A C atom (in C3H10HfNO2; bonded to 3 H and N) of the adsorbed product of the step O-Hf(NEtMe)2(OH)* + H2O → O-Hf(NEtMe)(OH)2* + HNEtMe (earlier: Hf(NEtMe)4 binds at O-H and loses NEtMe as HNEtMe, then H2O replaces the grafted group's NEtMe with OH, releasing HNEtMe) on α-cristobalite SiO2(101) with 4.9 single silanols per nm² (coverage 0.61 per nm²) was studied in HSE06 ΔSCF on r2SCAN+rVV10 geometries (remark: not checked against measurements; the product may have lower forms), where its C 1s core-level shift relative to C bonded to 3 H and one N in gas-phase Hf(NEtMe)4 equals 0.51 eV.